First-principles data

Mg4Se3S (space group P-43m)
functional: HSE06
computed least direct gap: 3.72 eV
computed band gap with spin-orbit coupling: 3.60 eV

BeS2 (space group P-421m)
functional: HSE06
computed least direct gap: 3.71 eV
density: 1.95 g/cm³
energy above competing phases: 124 meV/atom

NaPtRhO$_4$ (space group Imma)
functional: HSE06
computed least direct gap: 2.88 eV

Ge$_2$AsTe$_2$ (space group R3m)
functional: HSE06
computed least direct gap: 0.50 eV

WB$_6$O$_{12}$ (space group R$\bar{3}$)
functional: HSE06
computed least direct gap: 4.86 eV

LuHfNb3W3O20 (space group Cmm2)
functional: r2SCAN+rVV10
computed least direct gap: 1.21 eV

LiMoO2 (space group F-43m)
functional: HSE06
computed least direct gap: 3.02 eV
density: 6.27 g/cm³
energy above competing phases: 48 meV/atom

Hf$_3$OS$_5$ (space group Cm)
functional: r2SCAN+rVV10
computed least direct gap: 1.64 eV